Calculated properties

Ca4Bi2O (I4/mmm); r²SCAN; mean electron effective mass: 0.24 electron masses
NaYbO2 (R-3m); SCAN+rVV10; mean electron effective mass: 0.39 electron masses
YSc2Ga2N5 (R3m), at the lattice parameters of YSc2In2N5; r²SCAN; mean electron effective mass: 0.49 electron masses
GaAl4P5 (I-4m2), on the lattice of GaAl4As5; PBEsol (remark: doubtful); mean electron effective mass: 0.24 electron masses
Li2CuCl3 (I4/mmm); r²SCAN; mean electron effective mass: 0.41 electron masses
Pb3HfTi2O9 (Pm); LDA (remark: doubtful); mean electron effective mass: 0.95 electron masses
SnGe3Se3Te (Pm), shear strain of +1.12% between the [010] and [100] directions; rev-vdW-DF2; mean electron effective mass: 0.19 electron masses
Rb2CaCl2Br2 (I4/mmm); r²SCAN; mean electron effective mass: 0.40 electron masses
K2BiSbO4 (C2); r²SCAN; mean electron effective mass: 0.61 electron masses
Rb2CaPbBr6 (Fm-3m), at the lattice parameters of Cs2CaPbBr6; vdW-DF-cx; mean electron effective mass: 0.44 electron masses
KNaSe (P4/nmm); HSE06; mean electron effective mass: 0.26 electron masses
CS2 (P42/mnm); r²SCAN+D3(BJ) (remark: doubtful); mean electron effective mass: 1.51 electron masses
HfO2 (Pbcn), uniaxial strain ∥ [001]: -1.5%; PBEsol; mean electron effective mass: 0.98 electron masses
KAlSiO4 (I-4), ε_biax = -0.5% in the (001) plane; r²SCAN; mean electron effective mass: 0.51 electron masses
Ca3Al3Sn2NbO14 (P321); r²SCAN; mean electron effective mass: 0.55 electron masses
Bi3InS6 (R-3m), R-3m order with 17% unlike pairs; r²SCAN+D3(BJ); mean electron effective mass: 0.24 electron masses
HfTi2SiO8 (Pmmn); TPSS (remark: doubtful); mean electron effective mass: 1.40 electron masses
Pb2ZrO2Se2 (I4/mmm), uniaxial strain ∥ [110]: +1%; PBEsol; mean electron effective mass: 0.26 electron masses
CsCaSbCl6 (P312); TASK; mean electron effective mass: 2.19 electron masses
zincblende BeSe (F-43m), ε_biax = -1% in the (111) plane; r²SCAN; mean electron effective mass: 0.34 electron masses
TiSHCl (R3m); mBJ; mean electron effective mass: 2.59 electron masses
Rb2KAg3Sb2 (R-3m); PBEsol; mean electron effective mass: 0.31 electron masses
ZrTi2Pt3Si3 (P3m1), ε_biax = +2% in the (0001) plane; vdW-DF-C09; mean electron effective mass: 0.50 electron masses
Pb4H8N2S2 (C2/c), on the lattice of Sn4H8N2S2; rVV10; mean electron effective mass: 0.52 electron masses